{"compound": "alpha-quartz SiO₂", "space_group": "P3₂21", "system": "complex formed by tin on the silicon site and magnesium on the silicon site, total spin moment of 0 μB in the 0 charge state and 1 μB in the -1 charge state", "method": "DD-r2SCAN", "remark": "it has rearranged away from the named sites; a lower electronic state was found; one vibration describes it poorly; the carrier changes its orbital on the way; such barriers missed their lab check, and real ones can be far lower", "Marcus electron-capture barrier, q = 0 [eV]": 0.09, "Eb,p (classical, CC diagram, q = -1 before capture) [eV]": 0.02, "hole capture barrier from Marcus theory (initial charge state -1) [eV]": 0.00}
{"compound": "InGaZnO₄ in a low-density amorphous state at 5.53 g/cm³", "system": "Zn atom (neighbours O at 1.92, 2.03 and 2.06 Å; H at 1.66 Å; nearest metal Ga at 2.94 Å; 1.66 Å from the defect) at an O vacancy holding one H (charge +1; as H on metal; the missing O was bonded to 1 Ga and 2 Zn; nearest metals Ga at 1.7 Å, Zn at 2.0 Å, Ga at 3.0 Å, Zn at 3.1 Å and Ga at 3.7 Å)", "method": "LAK on r2SCAN geometries", "remark": "such values missed their lab check; a learned potential made the glass", "⁶⁷Zn quadrupolar coupling constant C_Q [MHz]": -19.6, "η (EFG)": 0.50}